compound, symmetry, case, functional, result
Sr2In3, Fdd2, "(100) surface, 11.3 Å film", PET-OMAD-S (machine-learned potential), surface energy per unit area 0.63 J m⁻²
rhombohedral CdHg3S2Te2, R3m, "(11-20) surface, 10.9 Å film", r2SCAN meta-GGA, mean nearest-neighbor separation 2.627 Å; geometric slab thickness excluding atomic radii 9.922 Å; shortest interatomic distance 2.479 Å
hexagonal Cu3Sn, P63/mmc, "(10-10) surface, 14.3 Å film", r2SCAN meta-GGA, electron work function 4.48 eV
monoclinic La3Pd4, P21/m, "neutral lanthanum-site vacancy (7-fold site), 28-atom cell, La-rich", r2SCAN meta-GGA, formation energy E_f 2.86 eV